- Li2SnPbSe3 (Cm, #8): B3PW91 (remark: doubtful: it includes the strain energy of another functional's geometry) excess enthalpy over a mechanical mixture of C2/m Li2Sn2Se3 and C2/m Li2Pb2Se3 -0.137 meV/atom